Task: estimate the mBJ result for Hf2SnSiO8 (space group Cmm2) (+1.5% biaxial strain in the (010) plane, other dimensions held).
Answer: hole mass (harmonic mean over directions) 2.485 m_e

Q: What does optB86b-vdW give for CsBa2PI2 (space group P-6m2) (+2.25% shear strain between [0001] and [11-20])?
A: The hole mass (harmonic mean over directions) is 2.207 m_e.

Task: estimate the GFN1-xTB (tight binding) result for ordered W0.5Mo0.5S2 (space group Cm) (-1.2% biaxial strain in the (100) plane).
Answer: hole mass (harmonic mean over directions) 0.790 m_e, energy relative to the unstrained cell 3.396 meV/atom and mean in-plane stress, positive in tension -2.691 GPa

Task: estimate the r2SCAN meta-GGA result for ordered YSc0.5In0.25Ga0.25N2 (space group Cm).
Answer: hole mass (harmonic mean over directions) 0.630 m_e

Q: What does TASK give for indium gallium phosphide (InGa2P3) (space group R3) (at 1.5 GPa)?
A: The hole mass (harmonic mean over directions) is 0.296 m_e.

Q: What does mBJ give for Cd3Zn2S3Se2 (space group R3m) (-1.5% uniaxial strain along [1-100])?
A: The hole mass (harmonic mean over directions) is 0.501 m_e.

Q: What does DFT (PBE) give for Al3PAs2 (space group C222)?
A: The hole mass (harmonic mean over directions) is 0.265 m_e and the energy relative to the I-4m2 order is -0.586 meV/atom.

Task: estimate the PBE+D3(BJ) result for Sn3S5Se (space group P3m1) (at 1 GPa).
Answer: hole mass (harmonic mean over directions) 0.610 m_e